According to r²SCAN, NiPt₂Co₅ (R3m, rhombohedral) has a lattice parameter along the a axis of 2.605 Å and a unit-cell edge length c of 50.08 Å.
At the SevenNet-0 (machine-learned potential) level, Ba3SrSn2O8 (Amm2) shows a frequency of the highest optical mode at Γ in the computed cell of 682.1 cm⁻¹ and an alloy formation enthalpy from the I4/mmm parent compounds Ba₂SnO₄ and Sr₂SnO₄ of 9.211 meV per atom.
According to MACE-MPA-0 (machine-learned potential), the pseudobrookite-type TiSc₂O₅(0 0 1) surface (film 5.0 angstroms in thickness) has a surface energy σ of 1.4 J/m2.
According to r²SCAN, the FeLaF₆(0 0 1) surface (Fm3̄m, cubic) (film 12.8 angstroms in thickness) has an E_vac − E_VBM of 7.4 eV.
At the HSE level, Zn₂Rh₂Ba (I4/mmm, tetragonal) (remark: doubtful: it includes the strain energy of another functional's geometry) shows a formation energy per atom of -0.4 eV per atom.
At the r2SCAN+rVV10 level, the CrBaO₄(1 0 0) surface (Cmcm, orthorhombic) (film 7.7 angstroms in thickness) shows an E_vac − E_VBM of 7.4 eV.
According to r2SCAN+rVV10, the (10-10) surface of SrPd2Al (R-3m) (10.0 Å film) has a surface energy σ of 1.4 J/m2.
According to AM05, RbNaCdO2 (C2/c) has a volume of 18 Å³/atom.